Computed values

Q: What does r2SCAN meta-GGA give for Li2AuIn (space group No. 216)?
A: The ΔH_f is -0.5 eV atom⁻¹.

Task: estimate the rev-vdW-DF2 result for Sr2Bi2ICl (space group No. 11).
Answer: ΔH_f -1.4 eV atom⁻¹

Task: estimate the r2SCAN+rVV10 result for Cs2RbKI4 (space group No. 166).
Answer: ΔH_f -1.7 eV atom⁻¹

Q: What does DFT (PBE) give for YPd2As2 (space group I4/mmm)?
A: The ΔH_f is -0.8 eV atom⁻¹.

Q: What does r2SCAN meta-GGA give for Pb2Sc2O5 (space group No. 55)?
A: The ΔH_f is -2.6 eV atom⁻¹.

Q: What does r2SCAN+D4 give for CuHgSCl (space group No. 51)?
A: The ΔH_f is -0.5 eV atom⁻¹.

Q: What does optB86b-vdW give for In2Te2BrCl (space group No. 6)?
A: The ΔH_f is -0.6 eV atom⁻¹.

Task: estimate the r2SCAN meta-GGA result for monoclinic RbTaO3.
Answer: ΔH_f -2.9 eV atom⁻¹